First-principles data

## hexagonal AlPtU [P-62m], neutral missing Pt atom (VPt) (next to 3 Al and 6 U), 27-site supercell
DFT (PBEsol) results
mean outward NN displacement Δr around the defect: -0.261 Å
maximum change in position of a host atom: 0.521 Å

## CoNi [R-3m], (0001) surface, 8.0 Å film
hybrid DFT (HSE06) results
remark: doubtful: the run may have ended in a false, metastable or unconverged electronic or spin state
electron work function: 4.85 eV